Simulation summary

formula, space group, functional, result
lithium hydrogen sulfate, "P1, #1", DD-RSH-CAM, calculated excess of the least direct gap over the band gap by DD-RSH-CAM 0.14 eV
yttrium metaborate, "Ibam, #72", DFT-HSE06, calculated band gap 6.93 eV
Ni2F7, I4/mmm, DFT-r2SCAN, density 3.88 g/cm³; energy above competing phases 97 meV/atom; cohesive energy 3.36 eV/atom; states at Fermi level 0.30 per eV per atom
ThV2Ge2, "I4/mmm, #139", DFT-r2SCAN, volume 18.8 Å³/atom